Computed values

formula, space group, system, theory, remark, result
Hf3ZrC2N2, P4mm, -, MACE-MPA-0 (machine-learned potential), -, enthalpy of formation -1.44 eV atom⁻¹
L12 Ni3Co, Pm-3m, -, r2SCAN, -, ρ 9.194 g/cm3; mean nearest-neighbor separation 2.467 Å; unit-cell edge length a 3.488 Å; Co-site bond length averaged over the 12 nearest neighbours 2.467 Å
Mg2Zn3O5, R3m, -, rVV10, -, m_e* 0.22 m₀
Sc4ZrRh, P4/mmm, -, PET-OMat-S (machine-learned potential), -, G_Hill 28.54 GPa; modulus of elasticity (Hill average) 75.46 GPa; C11 123.4 GPa; C12 41.74 GPa; C13 59.38 GPa; C33 77.31 GPa
Nb2H, C222, -, HSE06, -, wavenumber of the lowest-lying optical phonon at the Brillouin zone centre (negative if imaginary) 170.2 1/cm
Sc2ZnIn, P4/mmm, -, HSE06, -, wavenumber of the lowest-lying optical phonon at the Brillouin zone centre (negative if imaginary) 114.5 1/cm
Au2PdCuIn2, P-4m2, -, SevenNet-l3i5 (machine-learned potential), -, C11 81.19 GPa; C12 90.89 GPa; C13 75.66 GPa; C33 109.1 GPa; C44 23.91 GPa
Zr4InB2Se, P-6m2, constrained to the Zr4InC2Se lattice, vdW-DF3-opt1, -, calculated energy gap 0.00 eV
Al3GaS2Se4, Cm, -, r2SCAN, doubtful: two programs disagree under PBEsol, mean nearest-neighbor separation 2.293 Å
Sr2Ca4TeSeS4, C2, -, PBEsol, -, ε(0) 13.2
HfZr4Ga, P4/mmm, -, LAK, doubtful: it includes the strain energy of another functional's geometry, enthalpy of formation -0.12 eV atom⁻¹
Cu2CdGeS2Se2, Fmm2, -, HSE06, -, wavenumber of the lowest-lying optical phonon at the Brillouin zone centre (negative if imaginary) 54.62 1/cm